Computed values

zinc-blende gallium(III) antimonide (space group F$\bar{4}$3m), Sb monovacancy next to a H interstitial, most favourable atomic arrangement for each defect charge by HSE (remark: not checked against measurements) → change in defect formation energy at -1.5% volumetric strain under hydrostatic deformation, charge state 0 -88 meV, change in defect formation energy at +1.5% volumetric strain under hydrostatic deformation, charge state 0 72 meV, formation energy shift for q = 0 under -2% in-plane biaxial strain on (001), energetically preferred orientation -385 meV, formation energy shift for q = 0 under +2% in-plane biaxial strain on (001), energetically preferred orientation -4 meV, ΔE$_{form}$ (-1% strain, uniaxial stress ∥ [110], q = 0, most stable orientation) -149 meV, ΔE$_{form}$ (+1% strain, uniaxial stress ∥ [110], q = 0, most stable orientation) -11 meV
zinc-blende ZnS (space group F$\bar{4}$3m), Cu interstitial by r2SCAN with HSE06 band edges (remark: a lower state may be missing; a charge may not be stable; a further charge may be stable) → most positive stable charge state 1 e, lowest stable charge state q -1 e
RuSi (ruthenium monosilicide) (space group Pm$\bar{3}$m), self-supporting film (orientation (111), thickness 1.77 nm), 21 atomic planes, both outermost planes Si, [1$\bar{2}$1] transport at 300 K by r²SCAN (remark: not checked against measurements) → width-normalized ballistic conductance 11.1 G₀/nm, area-normalized ballistic conductance 0.485 ×10¹⁵ S/m², ballistic G/A as a fraction of the bulk value 1.12, electrical conductivity normalized to the bulk value for the same constant relaxation time 0.860
amorphous Ga$_{2}$O$_{3}$ (a-Ga$_{2}$O$_{3}$), O atom (bonded to 3 Ga; 3.68 Å from the defect) at interstitial H (charge -1; as a hydroxyl; nearest metals Ga at 2.4 Å, Ga at 2.4 Å, Ga at 2.5 Å, Ga at 3.0 Å and Ga at 3.2 Å) by LAK on r2SCAN geometries (remark: such values missed their lab check; a learned potential made the glass; metals trap two of the electrons) → ¹⁷O C_Q 4.35 MHz
zinc-blende indium(III) phosphide, B-for-In substitution next to a H interstitial, charge -1, C3v symmetry, local vibrational mode: the 6th highest of 7 found about its light atoms, in a phonon gap by r²SCAN (remark: its lab check passed, but had no case like this; the defect has a further local mode, which wasn't calculated) → harmonic wavenumber ν̃ 274 cm-1, harmonic vibrational frequency with the defect's ¹¹B replaced by ¹⁰B 275 cm-1
indium zinc oxide (amorphous, 2 In per 1 Zn), O atom (bonded to 3 In and 1 Zn; 3.73 Å from the defect) at an O vacancy holding one H (charge +1; as H on metal; the missing O was bonded to 4 In; nearest metals In at 1.9 Å, In at 2.4 Å, In at 2.4 Å, In at 2.8 Å and Zn at 3.5 Å) by r²SCAN (remark: such values missed their lab check; a learned potential made the glass) → ¹⁷O C_Q -1.83 MHz, EFG asymmetry parameter η 0.87
rutile TiO2 (space group P42/mnm), Ir on Ti's site, charge 0, spin 1/2, about C2h symmetry, nucleus: Ti with 6 O at 1.92 to 1.99 Å, 3.59 Å from the atom with the most spin, mean of 4 alike by PBEsol on HSE06 geometries (remark: hardly checked against measurements for such a metal) → A$_{iso}$(⁴⁷Ti) 0.68 MHz, dipolar hyperfine constant T for ⁴⁷Ti (A∥ = a$_{iso}$ + 2T) -0.18 MHz
ZnTe (space group F-43m) doped with Cl to 1.1×10²¹ cm⁻³ (6.25% substitution of Te), charge-neutral periodic doping, cell fixed to the undoped r2SCAN+rVV10 lattice, dopant site symmetry -43m by r²SCAN (remark: not checked against measurements) → average Cl nearest-neighbor distance 2.624 Å, off-site displacement of the chlorine atom 0.00 Å, average nearest-neighbor distance of the replaced atom in the undoped crystal 2.633 Å
bare Ru(0001), N atom (bonded to C and Mo, and to 2 Ru of the surface) of intact adsorbed Mo(NtBu)2(NMe2)2, coverage 0.63 per nm² by r2SCAN ΔSCF on r2SCAN+rVV10 geometries (remark: its lab check passed, but had no case like this; partly dissociated, with a bond stretched by over 18%) → E$_{B}$(N 1s) (E$_{F}$ = 0, calibrated to one experimental line) 397.05 eV
c-elemental silicon, substitutional S next to substitutional Sb, M$_{tot}$ = 0 μ_B at q = +1, M$_{tot}$ = 1 μ_B at q = 0 by DD-r2SCAN (remark: it has rearranged away from the named sites) → configuration coordinate displacement ΔQ for the +1/0 transition 0.58 amu^½ Å, peak atomic displacement for the +1/0 charge-state pair 0.06 Å
gaseous Si(iPr)F2, name: difluoro(isopropyl)silicon by G0W0@ωB97X-D3(BJ)//ωB97X-D3(BJ) (remark: not checked against measurements) → vertical ionization energy from occupied level 19 (counted from the HOMO, degenerate levels as one) 22.8 eV, vertical ionization energy from occupied level 20 (counted from the HOMO, degenerate levels as one) 25.4 eV, vertical ionization energy from occupied level 21 (counted from the HOMO, degenerate levels as one) 37.0 eV, vertical ionization energy from occupied level 22 (counted from the HOMO, degenerate levels as one) 37.5 eV
polar orthorhombic (Pca21) Hf0.75Zr0.25O2 with Mg on 3.12% of the cation sites and compensating vacancies on 1.56% of the O sites, stress-free, one quasi-random Hf23Zr8MgO63 cell by r2SCAN+rVV10 → cell volume divided by the number of cation sites 33.29 Å³, average anion off-centering along the polar direction, relative to the fluorite sites 0.275 Å
adsorbed Al(CH$_{3}$)$_{3}$ on CoAl(110) (mixed Al/Co termination, PF$_{3}$ precoverage 3.3 nm⁻²), cell cross-section 0.91 nm^2 by rev-vdW-DF2 (remark: this method missed its lab check on clean surfaces; it may split as it lands; an adsorbed state may be short-lived) → adsorption energy penalty vs. the clean surface (positive = weaker binding) 0.44 eV
α-aluminium oxide (space group R$\bar{3}$c), F-for-O substitution next to an O monovacancy, M$_{tot}$ = 1 μ_B at q = +2, M$_{tot}$ = 0 μ_B at q = +1 by HSE (remark: the pair isn't bound at some charges) → configuration coordinate displacement ΔQ for the +2/+1 transition 1.97 amu^½ Å, peak atomic displacement for the +2/+1 charge-state pair 0.22 Å
In and Gd co-doped wurtzite AlN (8.33% and 8.33% of cation sites, respectively), zero stress, one Al$_{40}$In$_{4}$Gd$_{4}$N$_{48}$ special quasirandom structure (SQS), single-domain by r2SCAN+rVV10 (remark: this method missed its lab check) → piezoelectric modulus d$_{33}$ 6.4 pm/V, piezoelectric modulus d$_{31}$ -2.8 pm/V, piezoelectric modulus d$_{15}$ -4.0 pm/V, d33,f piezo coefficient of a clamped thin film (c-axis direction) 4.50 pm/V
monolayer Ga$_{2}$S$_{3}$ in the α-In$_{2}$Se$_{3}$ structure, in a form with both metals fourfold, on its own relaxed lattice by DFT-LDA (remark: not checked against measurements) → energy measured from that of the polar configuration 123.86 meV per 5-atom cell